First-principles data

Q: What does PBE+D3 give for CuAu-I ordered In0.5Ga0.5As in P-4m2 (remark: doubtful: the k-mesh, or the interpolation on it, may be too coarse)?
A: The longitudinal speed of sound in a polycrystal is 4.278 km/s, the transverse speed of sound in a polycrystal is 2.378 km/s and the elastic Debye temperature is 266.1 K.

Q: What does Stillinger-Weber (force field) give for zinc-blende mercuric telluride?
A: The longitudinal speed of sound in a polycrystal is 2.759 km/s, the transverse speed of sound in a polycrystal is 1.336 km/s and the elastic Debye temperature is 138.3 K.
Experiment gives it a longitudinal speed of sound of 2.76 km/s (298 K) and a Debye temperature of 142 K (sphalerite, 0 K).

Q: What does MACE-MPA-0 (machine-learned potential) give for Ti3Zn intermetallic in Pm-3m?
A: The longitudinal speed of sound in a polycrystal is 5.307 km/s, the transverse speed of sound in a polycrystal is 2.634 km/s and the elastic Debye temperature is 348.1 K.

Q: What does DFT-r2SCAN give for beta-ZrSi in Cmcm?
A: The longitudinal speed of sound in a polycrystal is 7.030 km/s, the transverse speed of sound in a polycrystal is 4.144 km/s and the elastic Debye temperature is 525.4 K.